Computed values

MnNi6Ge in P4/mmm, (100) surface, ending in NiGe over 2 Ni by DFT (r2SCAN) => work function 4.41 eV
HfNiZn5(001) in P4/mmm, #123, top layer a half-occupied layer of Ni, then 2 Zn by DFT (r2SCAN) => work function 3.97 eV
Sc2RuAg3(100) in P4/mmm, #123, top layer Sc2Ag, then RuAg2 by DFT (r2SCAN) => work function 3.21 eV
YIrAl(100) in Pnma, #62, top layer Y, then Al by DFT (r2SCAN) => work function 2.84 eV
Sr2ZrTaO6(20-1) in C2/m, #12, top layer a half-occupied layer of Zr, then 2 O by DFT (r2SCAN) => work function 2.49 eV
MgFeIr4Ga2(101) in P4/mmm, #123, top layer a half-occupied layer of Ir, then MgFe, 2 Ir and 2 Ga by DFT (r2SCAN) => work function 4.47 eV
N-Nb2O5(30-1) in C2/m, #12, top layer O, then NbO2 by DFT (r2SCAN) => work function 5.78 eV
L10-ordered MnGa(001), top layer Ga, then Mn by DFT (r2SCAN) => work function 4.72 eV
Ti2ON(110) in P4/mmm, #123, top layer Ti2ON, then Ti2ON by DFT (r2SCAN) => work function 2.48 eV
tau4-FeAl3Si2(110) in Pbcn, #60, top layer Al2Si2, then Al by DFT (r2SCAN) => work function 4.61 eV
CuPdOSe in P4/nmm, (211) surface, ending in half a plane of Cu over PdO by DFT (r2SCAN) => work function 5.08 eV
SrPt2Al2(101) in I4/mmm, #139, top layer Al, then Pt by DFT (r2SCAN) => work function 4.42 eV
SmMn2Si2(001) in I4/mmm, #139, top layer a half-occupied layer of Sm, then Si by DFT (r2SCAN) => work function 2.63 eV
EuCuIn4(112) in Cmcm, #63, top layer In, then Cu by DFT (r2SCAN) => work function 3.93 eV
La4Co2Sn5(20-1) in C2/m, #12, top layer a half-occupied layer of Sn, then La by DFT (r2SCAN) => work function 2.65 eV
Mg2PtZn3(01-12) in R-3m, #166, top layer Mg, then PtZn by DFT (r2SCAN) => work function 3.77 eV
SrNi2Ge(10-11) in P63/mmc, #194, top layer a half-occupied layer of Ge, then Ni by DFT (r2SCAN) => work function 3.73 eV
Sc4Mg3Ga(001) in P4/mmm, #123, top layer Mg, then Sc by DFT (r2SCAN) => work function 3.42 eV
michenerite (BiPdTe), (111)-oriented surface, top layer a half-occupied layer of Te, then 3 Bi by r2SCAN+rVV10 => work function 4.53 eV
Sc4In2O(101) in I4/mmm, #139, top layer ScO, then Sc by DFT (r2SCAN) => work function 2.51 eV
D03 Fe3Ga(100), top layer FeGa, then 2 Fe by DFT (r2SCAN) => work function 3.88 eV
HfZr4TiSi4(100) in P4/m, #83, top layer Si, then Zr, Zr, Si and Ti by DFT (r2SCAN) => work function 3.94 eV
Ba2Sc2Bi2S(101) in I4/mmm, #139, top layer a half-occupied layer of ScS, then Ba by r2SCAN+rVV10 => work function 2.38 eV
BaYMn2O5(001) in P4/mmm, #123, top layer Mn, then 2 O by DFT (r2SCAN) => work function 3.10 eV
Ba6In2O(100) in Fm-3m, #225, top layer Ba4O, then Ba by DFT (r2SCAN) => work function 2.51 eV
Mg3Mo2Al18(110) in Fd-3m, #227, top layer 3 Al, then 2 Al by DFT (r2SCAN) => work function 4.17 eV
Rb3Au7(010) in Cmmm, #65, top layer a half-occupied layer of Au, then Rb by DFT (r2SCAN) => work function 3.42 eV
gamma-Cu3Sn(111) in Fm-3m, #225, top layer a half-occupied layer of Cu, then Cu and Sn by DFT (r2SCAN) => work function 4.21 eV
L12 PdCu3 in Pm-3m, (110) surface, ending in PdCu over 2 Cu by DFT (r2SCAN) => work function 4.37 eV
PdSn(100) in Pnma, #62, top layer Sn, then Pd by DFT (r2SCAN) => work function 4.43 eV
K8Na3Tl13(0001) in R-3m, #166, top layer a half-occupied layer of Na, then 3 Tl by DFT (r2SCAN) => work function 2.49 eV
Cu12Sb3AsS16(011) in Amm2, #38, top layer 6 S, then 2 S by DFT (r2SCAN) => work function 6.00 eV